DFT results

When tetragonal NbPt₆Ga [P4/mmm, #123] is calculated with DFT (LDA), the density of states within about 0.2 eV of the Fermi level is 0.336 states/eV per atom. When tetragonal Ga₇NSb₆ [I4̄m2, #119] is calculated with DFT-PBEsol, the density of states within about 0.4 eV of the Fermi level is 0.147 states/eV per atom. We ran DFT-PBEsol on zircon-type hafnium orthosilicate and found that its elastic constant C44 is 112.2 GPa, its Poisson's ratio (Hill average) is 0.296, its longitudinal speed of sound in a polycrystal is 7.394 km/s, its transverse speed of sound in a polycrystal is 3.982 km/s and its elastic Debye temperature is 600.7 K. We ran HSEsol on trigonal CrHfAs₂ [P3̄m1, #164] and found that its theoretical band gap is 0.00 eV.